1. hydroxylated m-HfO2(-111) with terminal and bridging OH coverages of 2.3 and 2.3 nm⁻², Hf atom (in HfI2; bonded to 2 I, and to 3 O of the surface) of the adsorbed product of the step O-H* + O-HfI3* → (O)2HfI2* + HI (earlier: HfI4 binds at O-H and loses I as HI), θ = 0.76 nm⁻²: HSE06 ΔSCF on r2SCAN+rVV10 geometries (remark: its lab check passed, but had no case like this; its calibration, in a metal, may not carry over; the product may have lower forms; less sure for a transition metal in a compound) Hf 4f7/2 core-electron binding energy (CEBE) from the adsorbate-free substrate's vacuum level on a scale anchored to one measured line 21.07 eV